Computed values

r2SCAN meta-GGA predicts that Cd2ZnS2Te [P3m1] (+1.5% uniaxial strain along [1-100], other dimensions held) has a nearest-neighbor distance averaged over all atoms of 2.541 Å, a minimum first-shell distance around S of 2.497 Å and a first-shell S bond distance (max.) of 2.576 Å.
r2SCAN meta-GGA predicts that ScBiSe3 [P-1] (lattice fixed to that of ScBiS3) has a nearest-neighbor distance averaged over all atoms of 2.660 Å and a mean distance between the Se site and its first-shell neighbors of 2.788 Å.
HSE06 hybrid DFT predicts that LiCu2AgZrSe4 [P-42m] (+3% shear deformation between [001] and [100]) has a nearest-neighbor distance averaged over all atoms of 2.535 Å, a minimum first-shell distance around Ag of 2.699 Å and a first-shell Ag bond distance (max.) of 2.709 Å.
r2SCAN meta-GGA predicts that Pb7SSe4Te2 [R-3m] (+1.6% uniaxial strain along [11-20], other dimensions held) has a nearest-neighbor distance averaged over all atoms of 3.096 Å, a minimum first-shell distance around Pb of 3.018 Å and a first-shell Pb bond distance (max.) of 3.256 Å.
DFT (PBEsol) predicts that Zr3CrAl2C2 [P-3m1] (lattice fixed to that of Zr3NbAl2C2) has a nearest-neighbor distance averaged over all atoms of 2.406 Å and an average Cr-site bond length (3 nearest neighbors) of 2.055 Å.
r2SCAN meta-GGA gives CaCd5Se6 [C2/m] (lattice fixed to that of CaMg5Se6) a nearest-neighbor distance averaged over all atoms of 2.736 Å and an average Cd-site bond length (6 nearest neighbors) of 2.763 Å.
r2SCAN meta-GGA predicts that BaPbMnO4 [Fmm2] (on the lattice of BaCaMnO4) has a nearest-neighbor distance averaged over all atoms of 2.083 Å and an average Pb-site bond length (9 nearest neighbors) of 2.644 Å.
DFT (PBEsol) predicts that MnCo2InN [P4/mmm] (+1.6% uniaxial strain along [001], other dimensions held) has a nearest-neighbor distance averaged over all atoms of 2.079 Å, a minimum first-shell distance around N of 1.917 Å and a first-shell N bond distance (max.) of 1.930 Å.
HSE06 hybrid DFT gives LuVNO [P4/mmm] ((001) biaxial strain, ε∥ = +4.5%, ε⊥ = 0) a nearest-neighbor distance averaged over all atoms of 2.240 Å, a minimum first-shell distance around O of 2.240 Å and a first-shell O bond distance (max.) of 2.404 Å.
r2SCAN meta-GGA predicts that Nb3Zn2 [I4/mmm] (lattice fixed to that of Nb3Au2) has a nearest-neighbor distance averaged over all atoms of 2.808 Å and an average Zn-site bond length (14 nearest neighbors) of 3.045 Å.
r2SCAN meta-GGA gives Mg4Pt2GaSn [P-6m2] ([1-100] axis strained by +1%, remaining dimensions unchanged) a nearest-neighbor distance averaged over all atoms of 2.683 Å, a minimum first-shell distance around Pt of 2.601 Å and a first-shell Pt bond distance (max.) of 3.044 Å.
r2SCAN meta-GGA gives ZrTiV3Ni [R3m] (lattice fixed to that of ZrTiV3Ir) a nearest-neighbor distance averaged over all atoms of 2.686 Å and an average Ni-site bond length (6 nearest neighbors) of 2.564 Å.
DFT (PBEsol) predicts that LaPdSb2 [P4/nmm] (on the lattice of UPdSb2) has a nearest-neighbor distance averaged over all atoms of 2.880 Å and an average La-site bond length (12 nearest neighbors) of 3.174 Å.
r2SCAN meta-GGA predicts that CaPd4O8 [R-3m] (on the lattice of BaPd4O8) has a nearest-neighbor distance averaged over all atoms of 2.093 Å and an average Ca-site bond length (6 nearest neighbors) of 2.617 Å.
r2SCAN meta-GGA gives LiSc2Ni [P4/mmm] (lattice fixed to that of MgSc2Ni) a nearest-neighbor distance averaged over all atoms of 2.834 Å and an average Li-site bond length (12 nearest neighbors) of 3.241 Å.
r2SCAN meta-GGA predicts that Ca6Al2O [Fm-3m] (on the lattice of Ca6In2O) has a nearest-neighbor distance averaged over all atoms of 2.657 Å and an average Al-site bond length (12 nearest neighbors) of 3.521 Å.
r2SCAN meta-GGA gives KTiSe2 [C2/c] (lattice fixed to that of RbTiSe2) a nearest-neighbor distance averaged over all atoms of 2.753 Å and an average K-site bond length (8 nearest neighbors) of 3.717 Å.
r2SCAN meta-GGA gives O3-NaScO2 [R-3m] (+4.5% shear strain between [0001] and [1-100]) a nearest-neighbor distance averaged over all atoms of 2.178 Å, a minimum first-shell distance around Sc of 2.124 Å and a first-shell Sc bond distance (max.) of 2.142 Å.
r2SCAN meta-GGA gives Ta3V7FeAl [P3m1] (lattice fixed to that of Ta3Mn7FeAl) a nearest-neighbor distance averaged over all atoms of 2.508 Å and a mean distance between the V site and its first-shell neighbors of 2.558 Å.
r2SCAN meta-GGA predicts that In2AgAu3Sn3 [P3m1] (+4.5% shear deformation between [11-20] and [0001]) has a nearest-neighbor distance averaged over all atoms of 2.806 Å, a minimum first-shell distance around In of 2.764 Å and a first-shell In bond distance (max.) of 2.922 Å.
DFT (PBEsol) gives LuMnRh2 [Pmmm] (lattice fixed to that of TiMnRh2) a nearest-neighbor distance averaged over all atoms of 2.639 Å and an average Lu-site bond length (12 nearest neighbors) of 2.703 Å.
r2SCAN meta-GGA gives BaLa2O2 [I4/mmm] ((110) biaxial strain, ε∥ = +3%, ε⊥ = 0) a nearest-neighbor distance averaged over all atoms of 2.770 Å, a minimum first-shell distance around Ba of 4.248 Å and a first-shell Ba bond distance (max.) of 4.248 Å.
r2SCAN meta-GGA gives YAu5Al2 [I4/mmm] (lattice fixed to that of YPd5Al2) a nearest-neighbor distance averaged over all atoms of 2.679 Å and a mean distance between the Au site and its first-shell neighbors of 2.868 Å.
DFT (PBEsol) predicts that Ce2S2Te [P-3m1] (on the lattice of Lu2S2Te) has a nearest-neighbor distance averaged over all atoms of 2.746 Å and an average Ce-site bond length (4 nearest neighbors) of 2.680 Å.